Within MS2, Ga1 In1 O6 Sc2 in R3, no. 146 (remark: doubtful: it includes the strain energy of another functional's geometry) is found to have a formation energy per atom of -2.67 eV per atom. Within PBE, Al2 C3 Nb1 in Immm, no. 71 is found to have a calculated electronic band gap of 0.00 eV. F2 Pb1 in P212121, no. 19 (at the lattice parameters of SnF2) was studied in r2SCAN, where its calculated minimum direct band gap equals 4.731 eV. As measured, unstrained F2 Pb1 (CaF2 type, Fm-3m) has a band gap of 5.0 eV (approximate). Al1 In1 O3 in R3c, no. 161 (under biaxial strain of +2% in the (0001) plane, other dimensions fixed) was studied in PET-OMat-S (machine-learned potential), where its energy relative to the unstrained structure equals 12.22 meV atom⁻¹ and its mean biaxial stress (tension positive) equals 8.903 GPa.